At the r2SCAN level, lithium hexafluorogermanate (Li₂GeF₆) [P321] shows a formation energy from the elements of -2.96 eV per atom. At the r2SCAN+rVV10 level, C18H30O2 [P-1] shows an average net Bader charge per C atom of 0.11 e, an average net Bader charge per H atom of 0.01 e and an average net Bader charge per O atom of -1.16 e. According to r2SCAN, KO₁₂P₄Pr [C2/c] has an electron m* (∥ b) of 0.51 m0, an electron effective mass in a direction tilted 9 degrees from the a axis of 0.54 m0 and an effective mass of electrons at an angle of 9° to the normal of the ab plane of 0.57 m0. At the r2SCAN+rVV10 shifted to the HSE06 gap level, C₇H₆Br₂N₄Zn [P2₁/c] shows a direct absorption edge (α = 1 μm⁻¹) of 4.40 eV, a computed absorption threshold measured from the band-gap energy of 0.18 eV, a direct absorption edge (α = 10 μm⁻¹) of 4.70 eV, an α_dir(589 nm) of 0.00 per μm and an ideal solar conversion efficiency of a 0.5 micron thick PV cell without phonon-assisted absorption of 0.0 %.